Compound, Case, Functional, Remark, Result
free-standing (111) slab of monoclinic (P21/c) ZrO₂ with 5 cation layers, with 1 × (O replaced by 2 F) on each face per 49 Å² cell, r2SCAN+rVV10, not checked against measurements, "spacing between cation layers 1 and 2 (counted from the surface, mean of both faces) 2.841 Å; spacing between cation layers 2 and 3 (counted from the surface, mean of both faces) 2.839 Å"
bare Ru(0001) slab, "reaction HfCl4 → HfCl3* + Cl* at a full inhibitor layer of 3-hexyne (bound by hexyne → C6H9* + ½ H2; 3.2 per nm²), less one molecule per cell,, 1.57 nm² cell", r2SCAN+rVV10, not checked against measurements; the top may be a constrained point on the way into the layer, "transition-state energy (relative to the separated reactants) -0.39 eV; shift of the transition-state energy by the inhibitor (inhibited less uninhibited surface, each at its best site) 2.43 eV"
tBuOH adsorbed on a free monolayer of MoS2, "coverage 0.72 per nm², intact", ωB97M-V//r2SCAN+rVV10, not checked against measurements, adsorption energy (negative if bound) -0.40 eV
densified amorphous SiO2, "reaction Si-O + H2O → Si-OH + H-O of one molecule with one Si-O bond, at one 1.62 Å bond picked for a low transition state, with the attacked Si bonded to 4 O, and the leaving O to 2 Si at an angle of 138° to the bond", PBE0-D3(BJ) on r2SCAN+rVV10 geometries, not checked against measurements; the glass is a bond-switching model, energy of the molecule beside the bond before it reacts (relative to the free gas and the empty glass) -0.44 eV
F interstitial in amorphous In-Ga-Zn-O (In:Ga:Zn = 1:2:1), "at a site where it rests at charge -1 as a fluoride ion, with F bonded to Ga at 1.97 Å, Ga at 2.02 Å, Fermi level at the conduction band minimum, against ½F2", hybrid DFT (HSE06), a learned potential made the glass; not checked against measurements; one site in one model, formation energy (charge -1) -3.45 eV
Co substituting for Al at the Σ5 (310)[001] symmetric tilt grain boundary in CsCl-type NiAl, 1.29 solute atoms per nm², PBEsol + Landauer transport, the same calculation in r2SCAN missed its lab check on pure metals' clean boundaries; the functionals differ widely on the added resistance; what a magnetic solute adds depends strongly on the functional; may not be converged, specific resistance added to the clean boundary's 0.094 fΩ m²; specific resistance 0.650 fΩ m²; mean electron reflection probability 39.6 %; Landauer conductance per area 0.6086 ×10¹⁵ S/m²
adsorbed layer of Ti atoms on Al-terminated Al₃Ti(110), 1.4 nm² cell, optB88-vdW//rev-vdW-DF2, not checked against measurements; lies above a mixture of thinner and denser layers in rev-vdW-DF2; the program warned about an electronic state, "mean formation energy per adsorbate (2.9 per nm², against Ti(s)) 0.51 eV; mean formation energy per adsorbate (4.3 per nm², against Ti(s)) 0.54 eV; mean formation energy per adsorbate (11.4 per nm², against Ti(s)) 0.35 eV; mean formation energy per adsorbate (12.9 per nm², against Ti(s)) 0.33 eV; mean formation energy per adsorbate (15.7 per nm², against Ti(s)) 0.30 eV"
"Hf(NEtMe)4 adsorbed on Si(100)-(2×1), with one OH and one H on each dimer, and every OH on the same side of the row", "coverage 0.42 per nm², intact", RPBE-D3//r2SCAN+rVV10, "not checked against measurements; at best metastable, as a reacted form is lower in r2SCAN+rVV10", adsorption energy (negative if bound) -0.87 eV